Cs₂Ag₂ZnHgSe₄ in C222 was studied in AM05 (remark: doubtful: the cell and its end members may not have kept one structure), where its E_mix (ref. CsAgHgSe₂ and CsAgZnSe₂, both I4̄m2) equals -9.086 meV atom⁻¹.